First-principles data

[DFT-HSE06] C₂Ge₂Mn₃Mo (P3m1) (remark: doubtful: the cell isn't fully relaxed): net magnetic moment = 1.28 μB per atom
[DFT-PBEsol] O₁₂Ti₆W (R3̄) (remark: doubtful: two programs disagree under PBEsol): net magnetic moment = 0.31 μB per atom
[DFT (LDA)] Co₅MnSb (P4/mmm) (remark: doubtful: the cells may be in different spin or electronic states, so their differences needn't come from the stated change): net magnetic moment = 0.06 μB per atom
[DFT-r2SCAN] MoO₆TiV₂ (R3), ε_biax = +1.2% in the (112̄0) plane (remark: doubtful): net magnetic moment = 0.20 μB per atom
[DFT (LDA)] RuCo2Ni2 (R-3m), +1.6% biaxial strain in the (0001) plane: net magnetic moment = 0.79 μB per atom
[DD-r²SCANH] MnAlF5 (Immm), +0.8% biaxial strain in the (100) plane: net magnetic moment = 0.71 μB per atom
[AM05] Co₂NiPt (I4/mmm): net magnetic moment = 1.15 μB per atom
[r²SCAN+rVV10] CrCo2Al (I4/mmm): net magnetic moment = 0.75 μB per atom [observed: CrCo2Al (Fm-3m): saturation moment per atom = 0.388 μB (at 4.2 or 5 K)]